Calculated properties

DFT-HSE06 predicts that a thin film exposing the (10-10) face of AgTl2VCl6 (~12 Å thick, indexed on the ordered crystal's axes) (remark: doubtful) has an electron affinity (EA) of 4.2 eV.